Within DFT-LDA, the neutral C vacancy (site 2 of 2) in Ta5Nb3C2N2 (#156) (48-atom cell, chemical potentials of the pure elements) (remark: doubtful: it includes the strain energy of another functional's geometry) is found to have an energy of formation of 3.04 eV.

The neutral Se vacancy (site 4 of 4) in Pb5Sn2Se7 (#71) (28-atom cell, chemical potentials of the pure elements) was studied in r²SCAN+rVV10 (remark: doubtful: it includes the strain energy of another functional's geometry), where its energy of formation equals 2.67 eV.

The neutral Y vacancy in YNi2B2C (#139) (30-atom cell, chemical potentials of the pure elements) was studied in SevenNet-l3i5 (machine-learned potential), where its energy of formation equals 4.32 eV.

A neutral native Se interstitial in Y6GeP2Se3 (#2) (36-atom cell, chemical potentials of the pure elements) was studied in PET-OMat-S (machine-learned potential), where its energy of formation equals 2.27 eV.

The neutral La vacancy in LaRhGa (#194) (24-atom cell, chemical potentials of the pure elements) was studied in GGA-PBEsol, where its energy of formation equals 3.79 eV.

A neutral Ni-on-Cu antisite in Ni5CuGe2 (#55) (32-atom cell, chemical potentials of the pure elements) was studied in PET-OMat-S (machine-learned potential), where its energy of formation equals -0.36 eV.

Within PET-OMAD-S (machine-learned potential), a neutral Rh-on-Mg antisite in MgTiIrRh (F-43m) (32-atom cell, from the pure elements) is found to have an energy of formation of 1.64 eV.

The neutral In vacancy (next to 1 P and 3 Sb) in InGaPSb (#8) (36-atom cell, chemical potentials of the pure elements) was studied in DFT-LDA (remark: doubtful: it includes the strain energy of another functional's geometry), where its energy of formation equals 2.32 eV.

Within GGA-PBEsol, a neutral K vacancy in K2PtTe2 (C2/m) (35-atom cell, from the pure elements) is found to have an energy of formation of 2.21 eV.

Within r²SCAN, the neutral As vacancy in AsP3 (#146) (supercell of 36 atoms, under phosphorus-rich conditions) is found to have an energy of formation of 2.59 eV.

A neutral La-on-Mg antisite in Mg2LaSi2 (#139) (25-atom cell, chemical potentials of the pure elements) was studied in mBEEF (remark: doubtful: it includes the strain energy of another functional's geometry), where its energy of formation equals 0.79 eV.

Within GGA-PBEsol, a neutral Ge-on-Te antisite (site 2 of 3) in Ge4SeTe3 (#8) (32-atom cell, chemical potentials of the pure elements) (remark: doubtful) is found to have an energy of formation of 1.24 eV.

Within DFT-LDA, the neutral Pt vacancy in Y2PtNiC (#123) (30-atom cell, chemical potentials of the pure elements) (remark: doubtful: it includes the strain energy of another functional's geometry) is found to have an energy of formation of 2.09 eV.

Within r²SCAN, a neutral As-on-Al antisite (site 1 of 3) in Ga2Al3As4Sb (#44) (30-atom cell, chemical potentials of the pure elements) is found to have an energy of formation of 2.65 eV.

Within MACE-MPA-0 (machine-learned potential), the neutral Al vacancy (next to 10 Al and 2 Cu) in CuAl7 (#225) (supercell of 64 atoms, under aluminum-rich conditions) is found to have an energy of formation of 0.56 eV.

Within r²SCAN+D4, the neutral N vacancy (site 3 of 8) in In4GaAl3N8 (#8) (32-atom cell, chemical potentials of the pure elements) is found to have an energy of formation of 4.40 eV.

A neutral Pd vacancy (11-fold site) in CaPd6As4 (P-6m2) (33-atom cell, from the pure elements) was studied in r²SCAN, where its energy of formation equals 0.90 eV.

A neutral Pt-on-Rh antisite in RhPtGa4 (P4/mmm) (48-atom cell, from the pure elements) was studied in r²SCAN, where its energy of formation equals -0.46 eV.

The neutral vanadium vacancy (next to 4 Al, 2 Co and 8 V) in V2CoAl (#139) (32-atom cell, chemical potentials of the pure elements) was studied in MACE-MPA-0 (machine-learned potential), where its energy of formation equals 2.14 eV.

A neutral Se-on-Cu antisite in CuGePSe (#160) (28-atom cell, chemical potentials of the pure elements) was studied in GGA-PBEsol, where its energy of formation equals 2.25 eV.

A neutral Zr vacancy (site 4 of 4) in Hf2Zr4TiN7 (Cm) (42-atom cell, from the pure elements) was studied in HSE (remark: doubtful: it includes the strain energy of another functional's geometry), where its energy of formation equals 2.68 eV.

Within r²SCAN, a neutral N vacancy (site 1 of 4) in Hf7ZrN8 (P-1) (32-atom cell, from the pure elements) is found to have an energy of formation of 3.29 eV.

Within GGA-PBEsol, a neutral Cu-on-Al antisite in PtNi2CuAl4 (#47) (32-atom cell, chemical potentials of the pure elements) is found to have an energy of formation of 0.86 eV.

Within HSE, the neutral Sr vacancy (11-fold site) in Sr6ZnBi2 (#157) (27-atom cell, chemical potentials of the pure elements) (remark: doubtful: it includes the strain energy of another functional's geometry) is found to have an energy of formation of 0.48 eV.